First-principles data

At the r2SCAN on r2SCAN+rVV10 geometries level, reacted HfCp(NMe2)3 (turned into C11H24HfN3 (with H from the slab, on O)) on a-SiO2 with OH coverage of 4.1 nm⁻² (surface coverage 0.69 nm⁻²) (remark: one small patch, and a learned potential made the glass; the surface is metastable, as it has a lower form; other products may be lower) shows a vacuum level with the adsorbate relative to that of the adsorbate-free surface of -0.48 eV.